{"compound": "InAs (space group F-43m) doped with 5.6×10²⁰ cm⁻³ Zr occupying 3.12% of the In sublattice", "system": "periodic array of neutral dopants, at the undoped r2SCAN+rVV10 lattice, site symmetry 222, no spin-orbit coupling", "method": "TASK on r2SCAN geometries", "remark": "not checked against measurements; another form is close in energy, and other methods may prefer it; dopant states pin the Fermi level, so the carrier count is an estimate", "zirconium character of the conduction band edge [%]": 0.4, "conduction-band-edge spin splitting ΔEc (minority − majority) [eV]": 0.018}